Calculated properties

| formula | case | functional | remark | result |
|---|---|---|---|---|
| P4mm BaTiO3(001) slab between two SrO-terminated SrRuO3(001) electrodes held at the same potential | 17 cation planes thick, ending in TiO2, cubic perovskite SrRuO3 strained to fit the film, abrupt single-domain model, with Zr in place of all the outermost cations at its top interface, at the bottom electrode | TASK on r2SCAN+rVV10 geometries | the same calculation in r2SCAN+rVV10 missed its lab check; a band edge is near the Fermi level in r2SCAN+rVV10, so carriers may spill into the film; includes any change in the interface's bonding | electron barrier change ΔΦn upon polarization switching (away from the electrode minus toward it) 1.05 eV |
| ferroelectric o-phase (Pca21) Hf0.5Zr0.5O2 (001) layer between two grounded Cu (111) contacts | 8 cation planes thick, ordered alloy, fcc Cu strained to fit the film, abrupt single-domain model, polarization counted from cubic fluorite | PBEsol with a finer k-mesh on r2SCAN+rVV10 geometries | the same calculation in r2SCAN+rVV10 missed its lab check; includes any change in the interface's bonding | electron barrier change ΔΦn upon polarization switching (away from the electrode minus toward it) -0.43 eV |
| ferroelectric o-phase (Pca21) Hf0.5Zr0.5O2 (001) layer between two grounded W (110) contacts | 8 cation planes thick, ordered alloy, bcc W strained to fit the film, abrupt single-domain model, polarization counted from cubic fluorite, with 1/6 O added for each outermost cation at its top interface, at the bottom electrode | PBEsol on r2SCAN+rVV10 geometries | the same calculation in r2SCAN+rVV10 missed its lab check; includes any change in the interface's bonding | electron barrier change ΔΦn upon polarization switching (away from the electrode minus toward it) -0.25 eV |
| short-circuited Pt(111)/wurtzite Al0.67Sc0.33N(0001)/Pt(111) capacitor | 8 cation planes thick, ordered alloy with zigzag chains of the rarer cation, fcc Pt strained to fit the film, abrupt single-domain model, with 2/3 N added for each outermost cation at its top interface, at the bottom electrode | LDA on r2SCAN+rVV10 geometries | the same calculation in r2SCAN+rVV10 missed its lab check; an electrode reconstructed; includes any change in the interface's bonding | electron barrier change ΔΦn upon polarization switching (away from the electrode minus toward it) -0.29 eV |
| shorted thin-film capacitor of wurtzite-structured Al0.67Sc0.33N(0001) with Al-terminated IrAl(001) as top and bottom electrodes | 8 cation planes thick, ordered alloy with zigzag chains of the rarer cation, CsCl-type IrAl strained to fit the film, abrupt single-domain model | TASK on r2SCAN+rVV10 geometries | the same calculation in r2SCAN+rVV10 missed its lab check; the electrode is strained by up to 5.7%; includes any change in the interface's bonding | electron barrier change ΔΦn upon polarization switching (away from the electrode minus toward it) -1.39 eV |
| a shorted capacitor of wurtzite Al0.67Sc0.33N (0001) between N-ended NbN(111) electrodes | 8 cation planes thick, ordered alloy with zigzag chains of the rarer cation, rock-salt NbN strained to fit the film, abrupt single-domain model | r2SCAN+rVV10 | this method missed its lab check; the electrode is strained by up to 5.0%; an electrode reconstructed; includes any change in the interface's bonding | electron barrier change ΔΦn upon polarization switching (away from the electrode minus toward it) 0.11 eV; ferroelectric modulation of the electron barrier height after scaling to a thick film (polarisation away from minus towards the electrode) 0.11 eV; λ_eff 0.004 angstrom |
| shorted thin-film capacitor of wurtzite-structured GaN(0001) with O-terminated IrO2(101) as top and bottom electrodes | 8 cation planes thick, rutile IrO2 strained to fit the film, single domain | r2SCAN+rVV10 | this method missed its lab check; the electrode is strained by up to 5.6%; an interface reacted; includes any change in the interface's bonding | electron barrier change ΔΦn upon polarization switching (away from the electrode minus toward it) -0.64 eV; ferroelectric modulation of the electron barrier height after scaling to a thick film (polarisation away from minus towards the electrode) -0.62 eV; λ_eff -0.021 angstrom |
| CoAl(110)/Pca2_1-HfO2(001)/CoAl(110) heterostructure under short-circuit boundary conditions | 8 cation planes thick, CsCl-type CoAl strained to fit the film, abrupt single-domain model, polarization counted from cubic fluorite | PBEsol on r2SCAN+rVV10 geometries | the same calculation in r2SCAN+rVV10 missed its lab check; the electrode is strained by up to 7.3%; includes any change in the interface's bonding | electron barrier change ΔΦn upon polarization switching (away from the electrode minus toward it) -0.82 eV |
| tetragonal (P4mm) PbTiO3(001) sandwiched between short-circuited Pt(001) electrodes | 25 cation planes thick, ending in PbO, fcc Pt strained to fit the film, abrupt single-domain model | TASK on r2SCAN+rVV10 geometries | the same calculation in r2SCAN+rVV10 missed its lab check; includes any change in the interface's bonding | electron barrier change ΔΦn upon polarization switching (away from the electrode minus toward it) 0.45 eV |
| P4mm PbTiO3(001) slab between two SrO-terminated SrRuO3(001) electrodes held at the same potential | 17 cation planes thick, ending in TiO2, cubic perovskite SrRuO3 strained to fit the film, abrupt single-domain model, with Sn in place of all the outermost cations at its top interface, at the bottom electrode | LDA on r2SCAN+rVV10 geometries | the same calculation in r2SCAN+rVV10 missed its lab check; sensitive to spin; a band edge is near the Fermi level in r2SCAN+rVV10, so carriers may spill into the film; carriers spilled into the film in r2SCAN+rVV10, so barriers and fields reflect a pinned band edge, not the interface; includes any change in the interface's bonding | electron barrier change ΔΦn upon polarization switching (away from the electrode minus toward it) 1.20 eV |
| polar Pca2_1 Hf0.5Zr0.5O2(001) slab between the Ti faces of two TiN(111) electrodes shorted together | 8 cation planes thick, ordered alloy, rock-salt TiN strained to fit the film, abrupt single-domain model, polarization counted from cubic fluorite | LDA on r2SCAN+rVV10 geometries | the same calculation in r2SCAN+rVV10 missed its lab check; includes any change in the interface's bonding | electron barrier change ΔΦn upon polarization switching (away from the electrode minus toward it) 0.26 eV |
| a shorted capacitor of wurtzite Al0.67Sc0.33N (0001) between Ti-ended TiN(111) electrodes | 8 cation planes thick, ordered alloy with zigzag chains of the rarer cation, rock-salt TiN strained to fit the film, single domain, with 1/3 N added for each outermost cation at its top interface, at the bottom electrode | PBEsol on r2SCAN+rVV10 geometries | the same calculation in r2SCAN+rVV10 missed its lab check; the electrode is strained by up to 5.6%; an interface reacted; carriers spilled into the film in r2SCAN+rVV10, so barriers and fields reflect a pinned band edge, not the interface; includes any change in the interface's bonding | electron barrier change ΔΦn upon polarization switching (away from the electrode minus toward it) -1.08 eV |
| a shorted capacitor of wurtzite Al0.67Sc0.33N (0001) between Zr(0001) electrodes | 8 cation planes thick, ordered alloy with zigzag chains of the rarer cation, hcp Zr strained to fit the film, single domain | RPBE on r2SCAN+rVV10 geometries | the same calculation in r2SCAN+rVV10 missed its lab check; an interface reacted; a band edge may be pinned at the Fermi level; includes any change in the interface's bonding | electron barrier change ΔΦn upon polarization switching (away from the electrode minus toward it) -0.05 eV |
| ferroelectric o-phase (Pca21) Hf0.5Zr0.5O2 (111) layer between two grounded Ru (0001) contacts | 6 cation planes thick, ordered alloy, hcp Ru strained to fit the film, abrupt single-domain model, polarization counted from cubic fluorite, with 1/2 O removed and 1/2 F added for each outermost cation at its top interface, at the top electrode | LDA on r2SCAN+rVV10 geometries | the same calculation in r2SCAN+rVV10 missed its lab check; includes any change in the interface's bonding | electron barrier change ΔΦn upon polarization switching (away from the electrode minus toward it) -0.26 eV |
| ferroelectric o-phase (Pca21) Hf0.5Zr0.5O2 (001) layer between two grounded Mo (110) contacts | 8 cation planes thick, ordered alloy, bcc Mo strained to fit the film, abrupt single-domain model, polarization counted from cubic fluorite, with 1/6 O added for each outermost cation at its top interface, at the top electrode | PBEsol on r2SCAN+rVV10 geometries | the same calculation in r2SCAN+rVV10 missed its lab check; includes any change in the interface's bonding | electron barrier change ΔΦn upon polarization switching (away from the electrode minus toward it) -0.08 eV |
| wurtzite Al0.67Sc0.33N(0001) sandwiched between short-circuited N-terminated WN(0001) electrodes | 8 cation planes thick, ordered alloy with zigzag chains of the rarer cation, NiAs-type WN strained to fit the film, abrupt single-domain model | RPBE on r2SCAN+rVV10 geometries | the same calculation in r2SCAN+rVV10 missed its lab check; an electrode reconstructed; a band edge is near the Fermi level in r2SCAN+rVV10, so carriers may spill into the film; includes any change in the interface's bonding | electron barrier change ΔΦn upon polarization switching (away from the electrode minus toward it) -0.35 eV |
| wurtzite Ga0.67Sc0.33N(0001) sandwiched between short-circuited N-terminated WN(0001) electrodes | 8 cation planes thick, ordered alloy with zigzag chains of the rarer cation, NiAs-type WN strained to fit the film, abrupt single-domain model | PBEsol on r2SCAN+rVV10 geometries | the same calculation in r2SCAN+rVV10 missed its lab check; an electrode reconstructed; includes any change in the interface's bonding | electron barrier change ΔΦn upon polarization switching (away from the electrode minus toward it) 0.44 eV |
| a shorted capacitor of polar (Pca21) HfO2 (001) between Ta-ended TaN(111) electrodes | 8 cation planes thick, rock-salt TaN strained to fit the film, abrupt single-domain model, polarization counted from cubic fluorite | TASK on r2SCAN+rVV10 geometries | the same calculation in r2SCAN+rVV10 missed its lab check; an electrode reconstructed; includes any change in the interface's bonding | electron barrier change ΔΦn upon polarization switching (away from the electrode minus toward it) -0.73 eV |
| shorted thin-film capacitor of wurtzite-structured AlN(0001) with Si-terminated CoSi2(111) as top and bottom electrodes | 8 cation planes thick, fluorite-type CoSi2 strained to fit the film, abrupt single-domain model | PBEsol on r2SCAN+rVV10 geometries | the same calculation in r2SCAN+rVV10 missed its lab check; an electrode reconstructed; includes any change in the interface's bonding | electron barrier change ΔΦn upon polarization switching (away from the electrode minus toward it) -0.44 eV |
| a shorted capacitor of polar (Pca21) Hf0.5Zr0.5O2 (001) between Si-ended WSi2(001) electrodes | 8 cation planes thick, ordered alloy, tetragonal WSi2 strained to fit the film, abrupt single-domain model, polarization counted from cubic fluorite | r2SCAN+rVV10 | this method missed its lab check; includes any change in the interface's bonding | electron barrier change ΔΦn upon polarization switching (away from the electrode minus toward it) -0.60 eV; ferroelectric modulation of the electron barrier height after scaling to a thick film (polarisation away from minus towards the electrode) -0.51 eV; λ_eff -0.041 angstrom |
| ferroelectric o-phase (Pca21) Hf0.5Zr0.5O2 (001) layer between two grounded Ir (111) contacts | 8 cation planes thick, ordered alloy, fcc Ir strained to fit the film, abrupt single-domain model, polarization counted from cubic fluorite | LDA on r2SCAN+rVV10 geometries | the same calculation in r2SCAN+rVV10 missed its lab check; the electrode is strained by up to 6.7%; includes any change in the interface's bonding | electron barrier change ΔΦn upon polarization switching (away from the electrode minus toward it) -0.09 eV |
| short-circuited Rh(001)/wurtzite AlN(0001)/Rh(001) capacitor | 8 cation planes thick, fcc Rh strained to fit the film, abrupt single-domain model | PBEsol on r2SCAN+rVV10 geometries | the same calculation in r2SCAN+rVV10 missed its lab check; includes any change in the interface's bonding | electron barrier change ΔΦn upon polarization switching (away from the electrode minus toward it) 0.07 eV |
| a shorted capacitor of wurtzite Al0.67Sc0.33N (0001) between Al(111) electrodes | 8 cation planes thick, ordered alloy with zigzag chains of the rarer cation, fcc Al strained to fit the film, abrupt single-domain model, with 1 N added for each outermost cation at its top interface, at the bottom electrode | r2SCAN+rVV10 | this method missed its lab check; an electrode reconstructed; a band edge is near the Fermi level in r2SCAN+rVV10, so carriers may spill into the film; includes any change in the interface's bonding | electron barrier change ΔΦn upon polarization switching (away from the electrode minus toward it) -0.31 eV; ferroelectric modulation of the electron barrier height after scaling to a thick film (polarisation away from minus towards the electrode) -0.33 eV; λ_eff -0.014 angstrom |
| polar Pca2_1 Hf0.5Zr0.5O2(001) slab between the N faces of two VN(111) electrodes shorted together | 8 cation planes thick, ordered alloy, rock-salt VN strained to fit the film, abrupt single-domain model, polarization counted from cubic fluorite | spin-polarized r2SCAN+rVV10 on geometries relaxed without spin | the same calculation in r2SCAN+rVV10 missed its lab check; an electrode reconstructed; sensitive to spin; includes any change in the interface's bonding | electron barrier change ΔΦn upon polarization switching (away from the electrode minus toward it) -0.97 eV |
| short-circuited Mo(110)/wurtzite AlN(0001)/Mo(110) capacitor | 6 cation planes thick, bcc Mo strained to fit the film, abrupt single-domain model | TASK on r2SCAN+rVV10 geometries | the same calculation in r2SCAN+rVV10 missed its lab check; the film is so thin that its interfaces distort its middle; includes any change in the interface's bonding | electron barrier change ΔΦn upon polarization switching (away from the electrode minus toward it) -0.68 eV |
| MFM capacitor at 0 V (ferroelectric: Pca21 Hf0.5Zr0.5O2 (111), both electrodes: Cr (111)) | 6 cation planes thick, ordered alloy, bcc Cr strained to fit the film, abrupt single-domain model, polarization counted from cubic fluorite | PBEsol with a finer k-mesh on r2SCAN+rVV10 geometries | the same calculation in r2SCAN+rVV10 missed its lab check; the electrode is strained by up to 6.0%; sensitive to spin; includes any change in the interface's bonding | electron barrier change ΔΦn upon polarization switching (away from the electrode minus toward it) -0.36 eV |
| short-circuited Al(111)/wurtzite AlN(0001)/Al(111) capacitor | 6 cation planes thick, fcc Al strained to fit the film, abrupt single-domain model | TASK on r2SCAN+rVV10 geometries | the same calculation in r2SCAN+rVV10 missed its lab check; the film is so thin that its interfaces distort its middle; an electrode reconstructed; includes any change in the interface's bonding | electron barrier change ΔΦn upon polarization switching (away from the electrode minus toward it) -0.15 eV |
| a shorted capacitor of wurtzite Al0.67Sc0.33N (0001) between Nb(110) electrodes | 8 cation planes thick, ordered alloy with zigzag chains of the rarer cation, bcc Nb strained to fit the film, abrupt single-domain model | RPBE on r2SCAN+rVV10 geometries | the same calculation in r2SCAN+rVV10 missed its lab check; the electrode is strained by up to 5.1%; includes any change in the interface's bonding | electron barrier change ΔΦn upon polarization switching (away from the electrode minus toward it) -0.09 eV |
| short-circuited W(110)/wurtzite AlN(0001)/W(110) capacitor | 8 cation planes thick, bcc W strained to fit the film, abrupt single-domain model | PBEsol with a finer k-mesh on r2SCAN+rVV10 geometries | the same calculation in r2SCAN+rVV10 missed its lab check; includes any change in the interface's bonding | electron barrier change ΔΦn upon polarization switching (away from the electrode minus toward it) -0.75 eV |
| tetragonal (P4mm) KNbO3(001) sandwiched between short-circuited Al(001) electrodes | 16 cation planes thick, ending in NbO2 below and KO above, fcc Al strained to fit the film, abrupt single-domain model, at the bottom electrode | PBEsol on r2SCAN+rVV10 geometries | the same calculation in r2SCAN+rVV10 missed its lab check; an electrode reconstructed; sensitive to the k-mesh; carriers spilled into the film in r2SCAN+rVV10, so barriers and fields reflect a pinned band edge, not the interface; includes any change in the interface's bonding | electron barrier change ΔΦn upon polarization switching (away from the electrode minus toward it) 0.00 eV |
| short-circuited Pt(111)/wurtzite AlN(0001)/Pt(111) capacitor | 16 cation planes thick, fcc Pt strained to fit the film, abrupt single-domain model | TASK on r2SCAN+rVV10 geometries | the same calculation in r2SCAN+rVV10 missed its lab check; an electrode reconstructed; includes any change in the interface's bonding | electron barrier change ΔΦn upon polarization switching (away from the electrode minus toward it) -0.01 eV |
| short-circuited capacitor of tetragonal P4mm KNbO3(001) with Ni-terminated NiAl(001) electrodes | 17 cation planes thick, ending in KO, CsCl-type NiAl strained to fit the film, abrupt single-domain model | spin-polarized r2SCAN+rVV10 on geometries relaxed without spin | the same calculation in r2SCAN+rVV10 missed its lab check; a band edge is near the Fermi level in r2SCAN+rVV10, so carriers may spill into the film; includes any change in the interface's bonding | electron barrier change ΔΦn upon polarization switching (away from the electrode minus toward it) 0.87 eV |